DFT results

We ran r2SCAN+rVV10 on the band of the bend of OH bonded to Si (mixed with the Si-O stretch of OH bonded to Si; motion of the slab's own bonds; one mode per cell) at the reacting site before the step O-SiMe3* + SiH2(NEt2)2 → O-SiH2(NEt2)* + SiMe3(NEt2) (earlier: SiMe3(NMe2) binds at O-H and loses NMe2 as HNMe2) on SiO2(101) (α-cristobalite, 4.9 single silanols/nm²) (supercell cross-section 1.6 nm²) (remark: such values missed their lab check in r2SCAN+rVV10) and found that its harmonic wavenumber is 980 cm-1.